compound & space group & system & functional & remark & result \\
\hline
Si-substituted GaAlAs2 (P-4m2, 3.12% of As atoms replaced, dopant density 6.8×10²⁰ cm⁻³) & - & long-range-ordered alloy, regularly spaced neutral dopants, constrained to the pristine r2SCAN cell, no SO coupling & HSE06 on r2SCAN geometries & not checked against measurements & dopant scattering potential for holes (rms matrix element times cell volume, between states 0.55 Å⁻¹ apart and 0.21 eV from the band edge) 12 eV Å³ \\
quartz (SiO2) & P3221 & nearest-neighbor Sn_Si–Al_Si pair, charge 0, spin 1/2, about C1 symmetry, nucleus: Si with 4 O at 1.61 to 1.62 Å, 3.68 Å from the atom with the most spin & HSE & HSE06, which gave the structure, may spread the hole too far; the isotropic part lacks core polarization & principal ²⁹Si hyperfine value (smallest in size) 7.72 MHz; principal ²⁹Si hyperfine value (middle in size) 9.71 MHz; principal ²⁹Si hyperfine value (largest in size) 9.99 MHz \\
inward diffusion of F at the Si-terminated C49-TiSi2(021) surface & - & axes a < c < b, 1.2 F atoms/nm², from its most stable site on the surface to that up to 2.37 Å deep & RPBE on rescaled rev-vdW-DF2 geometries & not checked against measurements; the real surface would probably be partly covered by its own adatoms & overall barrier (without zero-point energy) 3.33 eV \\
the reaction MoBr4* + H* → MoBr3* + HBr* on Si-terminated Mo3Si(110) precovered with 14.8 H per nm² & - & 1.35 nm² cell & harmonic transition-state theory on RPBE//rev-vdW-DF2 & the layer rearranges into a higher form than its reference, and a lower one may exist; an adsorbed state may be short-lived; the barrier may be too high, as the path starts above the reactants' lowest state; may be too fast, as any rise to the separated fragments isn't counted & log10 of the forward rate constant in s⁻¹ (200 °C, per site at unit coverages) -6.5; log10 of the forward rate constant in s⁻¹ (300 °C, per site at unit coverages) -3.1; log10 of the forward rate constant in s⁻¹ (400 °C, per site at unit coverages) -0.6 \\